Computed values

harmonic transition-state theory on rev-vdW-DF2 run on dissociation of CH3OH* into CH2OH* and H* on Si-terminated hexagonal MoSi2(10-11) (remark: this method missed its lab check on barriers; the surface itself rearranges) finished: log10 of the backward rate constant in s⁻¹ (300 °C, per site at unit coverages) = -0.5
DFT (PBEsol) run on vanadium trialuminide (space group I4/mmm), O at an interstitial site, D0₂₂ phase (remark: not checked against measurements) finished: formation energy relative to that of O's most stable site (extreme Al-rich limit, where a native defect costs no energy) = 1.64 eV, formation energy relative to that of O's most stable site (extreme V-rich limit, where a native defect costs no energy) = 0.00 eV, formation energy relative to that of O's most stable site (chemical potentials midway between their two extremes) = 0.52 eV